Calculated properties

MACE-MPA-0 (machine-learned potential) gives orthorhombic Sc2Rh2Zn (Immm, No. 71) a G_VRH of 30.70 GPa, an aggregate Young's modulus Y (VRH) of 83.99 GPa, a Hill-averaged Poisson ratio of 0.368, a polycrystalline longitudinal sound velocity of 4.668 km/s, a transverse acoustic velocity v_T in polycrystalline form of 2.134 km/s and a Debye characteristic temperature from elastic data of 274.3 K.

PET-OMat-S+D3(BJ) (machine-learned potential) predicts that AlSiS3 (P-31m) has a G_VRH of 17.41 GPa, an aggregate Young's modulus Y (VRH) of 45.77 GPa, an elastic constant C11 of 162.8 GPa, an elastic constant C12 of 39.21 GPa, an elastic constant C13 of 8.87 GPa and an elastic constant C33 of 35.47 GPa.